We ran r2SCAN meta-GGA on CoInSn2 (P4/nmm) and found that its cell volume per atom is 21.5 Å^3/atom.

We ran r2SCAN+U on MgMnFe4O8 (R3m) and found that its cell volume per atom is 10.9 Å^3/atom.

We ran r2SCAN+rVV10 on CuSeS3 (P1) and found that its net magnetic moment μ is 0.00 μ_B/atom.

When the (100) surface of LiI (Fm-3m) is calculated with r2SCAN meta-GGA, the surface energy is 0.11 J/m^2.

When the Co6Sb7Sc2V5 (001) surface (I-4m2) is calculated with DFT (PBEsol), the work function φ is 3.07 eV.

We ran diffusion Monte Carlo on cohesion (with LDA's fixed nodes, against r2SCAN) on CaCd2Cl6 (P-31m) and found that its DMC correction to the cohesive energy is -0.08 eV/atom.

We ran r2SCAN meta-GGA on Cu3O5Ru (P2/m) and found that its mass per unit volume is 6.40 g cm⁻³, its energy above the lowest-energy combination of other phases is 40 meV per atom, its cohesive energy (E_coh) is 4.45 eV/atom and its DOS(E_F) is 0.16 per eV per atom.

When Ca3La2N4 (Pnnm) is calculated with r2SCAN meta-GGA, the E_f is -1.12 eV/atom.

When SrHgS2 (R-3m) is calculated with r2SCAN+rVV10, the mass per unit volume is 4.41 g cm⁻³, the energy above the lowest-energy combination of other phases is 97 meV per atom and the cohesive energy (E_coh) is 3.48 eV/atom.

When B20Li3Mo4Nb3 (Imm2) is calculated with r2SCAN meta-GGA, the mass per unit volume is 5.76 g cm⁻³, the energy above the lowest-energy combination of other phases is 21 meV per atom, the cohesive energy (E_coh) is 6.25 eV/atom and the DOS(E_F) is 0.17 per eV per atom.

When GaMn3Zr2 (R-3m) is calculated with r2SCAN meta-GGA, the cell volume per atom is 16.8 Å^3/atom.

We ran r2SCAN meta-GGA on Fe3MnO12Y4 (P21/c) and found that its max. atomic moment is 3.79 μB, its magnetization is 0.00 T and its magnetic energy difference ΔE = E_other − E_FM (lowest-energy other order) is -169 meV per magnetic atom.